DFT results

crystal  theory  remark  result
single Re atom on free-standing ML 1H-MoSe2 with a pair of nearest-neighbour vacant Se columns  HSE06+rVV10 on r²SCAN+rVV10 geometries  not checked against measurements; the saddle is unconfirmed; leaving the opening costs more  penetration barrier through the sheet from the landing site 0.72 eV
single Cs atom on freestanding 1H-MoTe2 monolayer with an Te divacancy formed by removing the top and bottom Te atoms of one column  RPBE on r²SCAN+rVV10 geometries  not checked against measurements  penetration barrier through the sheet from the landing site 2.56 eV
one V atom on free-standing monolayer 1H-WSe2 with a vacancy of one W and all its six Se neighbours  rev-vdW-DF2 on r²SCAN+rVV10 geometries  not checked against measurements; the empty opening is metastable; leaving the opening costs more  penetration barrier through the sheet from the landing site 0.88 eV
one H atom on free-standing graphene with a divacancy whose 4 rim atoms are replaced by N and O in turn  r²SCAN+rVV10  r2SCAN+rVV10 missed the one such barrier measured; the atom falls into the opening, which then holds it; a hop in from further out wasn't calculated; leaving the opening costs more  penetration barrier through the sheet from the landing site 0.00 eV
isolated Sc atom on free-standing monolayer h-BN with a 55-77 Stone-Wales defect  HSE06+rVV10 on r²SCAN+rVV10 geometries  not checked against measurements; a trap on the path costs more to leave; from below, a trap on the path costs more to leave; the highest hop lies on one face, not in the crossing  penetration barrier from above, relative to the landing site 3.56 eV; out-of-plane diffusion barrier across the sheet from the bottom side, from the landing site 0.67 eV
one Nb atom on free-standing monolayer GaSe with one Se vacancy in the upper face  rev-vdW-DF2 on r²SCAN+rVV10 geometries  not checked against measurements; a trap on the path costs more to leave; from below, a trap on the path costs more to leave; assumes that the spin changes freely; leaving the opening costs more  penetration barrier from above, relative to the landing site 2.20 eV
one Se atom on free-standing monolayer 1H-MoS2 with two S vacancies, one in each face and as close as they can be  rev-vdW-DF2 on r²SCAN+rVV10 geometries  r2SCAN+rVV10 missed the one such barrier measured; bonds of the sheet break open; only between two bound sites, not for getting free; assumes that the spin changes freely; partly strain, at r2SCAN+rVV10's lattice constant  penetration barrier through the sheet from the landing site 3.76 eV
one Pb atom on free-standing monolayer 1H-MoTe2 with one Mo vacancy  RPBE on r²SCAN+rVV10 geometries  not checked against measurements; a trap on the path costs more to leave; leaving the opening costs more  penetration barrier through the sheet from the landing site 1.30 eV
one V atom on free-standing monolayer 1T-PtS2 with two S vacancies, one in each face and as close as they can be  HSE06+rVV10 on r²SCAN+rVV10 geometries  not checked against measurements; may not be converged; the empty opening is metastable; a trap on the path costs more to leave  penetration barrier through the sheet from the landing site 0.47 eV
single Zn atom on freestanding monolayer 1H-WSe2 with an O_Se substitutional defect in the upper face  rev-vdW-DF2 on r²SCAN+rVV10 geometries  not checked against measurements  penetration barrier from above, relative to the landing site 4.56 eV; out-of-plane diffusion barrier across the sheet from the bottom side, from the landing site 4.43 eV
one F atom on free-standing pristine graphene  RPBE-D3(0) on r²SCAN+rVV10 geometries  r2SCAN+rVV10 missed the one such barrier measured; bonds of the sheet break open; the atom probably desorbs more easily than it passes; partly strain, at r2SCAN+rVV10's lattice constant  penetration barrier through the sheet from the landing site 9.13 eV
single Si atom on pristine freestanding graphene  HSE06-D3(BJ) on r²SCAN+rVV10 geometries  r2SCAN+rVV10 missed the one such barrier measured; bonds of the sheet break open; the atom probably desorbs more easily than it passes; assumes that the spin changes freely; partly strain, at r2SCAN+rVV10's lattice constant  penetration barrier through the sheet from the landing site 6.99 eV
single Hf adatom on suspended single-layer 1H-MoS2 in which one vertical S pair is replaced by O  RPBE on r²SCAN+rVV10 geometries  not checked against measurements; the atom pulls one of the sheet's from its place  penetration barrier through the sheet from the landing site 3.63 eV
single Sr atom adsorbed on a free-standing 1H-MoS2 monolayer containing one substitutional Nb at one Mo site  RPBE on r²SCAN+rVV10 geometries  not checked against measurements  penetration barrier through the sheet from the landing site 9.62 eV
one Cd atom on suspended single-layer 1H-MoSe2 with a vacancy cluster of one Mo plus three nearest-neighbour Se atoms, cut from the top face  HSE06+rVV10 on r²SCAN+rVV10 geometries  not checked against measurements; leaving the opening costs more; this method shows no barrier at that structure  out-of-plane diffusion barrier across the sheet from the bottom side, from the landing site -0.03 eV
one Se atom on suspended graphene with a hexagonal hexavacancy whose 6 edge carbons are substituted with O  rev-vdW-DF2 on r²SCAN+rVV10 geometries  r2SCAN+rVV10 missed the one such barrier measured; the atom probably desorbs more easily than it passes; assumes that the spin changes freely; partly strain, at r2SCAN+rVV10's lattice constant  penetration barrier through the sheet from the landing site 1.50 eV
one F atom on free-standing monolayer 1H-WS2 with two S vacancies, one in each face and as close as they can be  r²SCAN+rVV10  r2SCAN+rVV10 missed the one such barrier measured; bonds of the sheet break open; only between two bound sites, not for getting free  penetration barrier through the sheet from the landing site 3.03 eV
one B atom on free-standing monolayer 1H-MoS2 with two S vacancies, one in each face and as close as they can be  r²SCAN+rVV10  r2SCAN+rVV10 missed the one such barrier measured; bonds of the sheet break open; only between two bound sites, not for getting free; leaving the opening costs more  penetration barrier through the sheet from the landing site 0.65 eV
one H atom on free-standing monolayer h-BN with a four-atom hole (one N and its three neighbours) whose 6 rim atoms each carry one H  r²SCAN+rVV10  r2SCAN+rVV10 missed the one such barrier measured; changing places with one of the sheet's atoms may be far easier  penetration barrier through the sheet from the landing site 0.12 eV; energy at the permeation saddle point (free-atom limit taken as zero) 0.01 eV; energy relative to ½ H2 at the transition state for passing through 2.34 eV; ΔETS (permeation, pristine-sheet adatom reference) 0.08 eV
one Fe atom on free-standing monolayer 1H-WSe2 with O in place of one Se of the upper face  HSE06+rVV10 on r²SCAN+rVV10 geometries  not checked against measurements; assumes that the spin changes freely  penetration barrier from above, relative to the landing site 1.82 eV; out-of-plane diffusion barrier across the sheet from the bottom side, from the landing site 1.18 eV
lone Cs adatom on a suspended 1T-PtSe2 sheet, one layer thick, with a single Pt vacancy  rev-vdW-DF2 on r²SCAN+rVV10 geometries  not checked against measurements  penetration barrier from above, relative to the landing site 2.15 eV; out-of-plane diffusion barrier across the sheet from the bottom side, from the landing site 2.42 eV
lone Co adatom on a suspended 1T-PtSe2 sheet, one layer thick, with a single Pt vacancy  HSE06+rVV10 on r²SCAN+rVV10 geometries  not checked against measurements; the top is a crossing of two electronic states; a trap on the path costs more to leave; from below, a trap on the path costs more to leave; leaving the opening costs more; this method shows no barrier at that structure  penetration barrier from above, relative to the landing site -0.04 eV
one Si atom on free-standing monolayer 1H-WSe2 with two Se vacancies, one in each face and as close as they can be  RPBE-D3(0) on r²SCAN+rVV10 geometries  r2SCAN+rVV10 missed the one such barrier measured; bonds of the sheet break open; only between two bound sites, not for getting free; leaving the opening costs more; partly strain, at r2SCAN+rVV10's lattice constant  penetration barrier through the sheet from the landing site 1.71 eV
single Pb atom adsorbed on a free-standing 1H-MoS2 monolayer containing one substitutional Re at one Mo site  RPBE on r²SCAN+rVV10 geometries  not checked against measurements; assumes that the spin changes freely  penetration barrier through the sheet from the landing site 6.82 eV